DFT results

* Nb3VC2N2 (R-3m, #166): HISS calculated bandgap 0.00 eV
* Hf2TiInC (P4/mmm): HSE calculated bandgap 0.00 eV
* Pd2B (Pnnm, #58), under uniaxial strain of -1% in the [001] direction: HSEsol calculated bandgap 0.00 eV
* Zr3SeTe5 (P3m1, #156), under biaxial strain of +1.6% in the (0001) plane: LDA calculated bandgap 0.00 eV